Simulation summary

According to HSE06+D3(BJ), InAlN2 (No. 115) has a theoretical electronic band gap of 2.3 eV. In the lab, Al0.5In0.5N (alloy, wurtzite, P63mc) shows an optical gap of 2.56 eV (film, sputtered on sapphire, degenerate n-type 10^20-10^21 cm-3, Burstein-Moss shifted).